Computed values

Crystal & Case & Theory & Remark & Internuclear distance of the silicon-oxygen bond [Å] & Minimum bond distance r_min(Si–Cl) [Å] & Longest Si–Cl bond length [Å] & Si–O bond length to the surface [Å] & z coordinate relative to the highest non-hydrogen atom of the slab without adsorbate [Å] \\
\hline
hydroxylated α-cristobalite SiO2(101) (single silanols, 4.9 OH/nm²) & Si atom (in Cl2HO3Si; bonded to O and 2 Cl, and to O of the surface) of the adsorbed product of the step O-SiHCl2* + O3 → O-SiCl2(OOOH)* (earlier: SiHCl3 binds at O-H and loses Cl as HCl), adsorbed at an areal density of 0.61/nm² & r2SCAN+rVV10 & the product may have lower forms & 1.65 & 2.01 & 2.03 & 1.61 & 1.6 \\